When C28H22Br4O4 [P-1] is calculated with r2SCAN+rVV10, the mean atoms-in-molecules (AIM) charge on C is 0.10 e, the mean atoms-in-molecules (AIM) charge on H is 0.10 e, the mean atoms-in-molecules (AIM) charge on O is -1.22 e and the mean atoms-in-molecules (AIM) charge on Br is -0.06 e.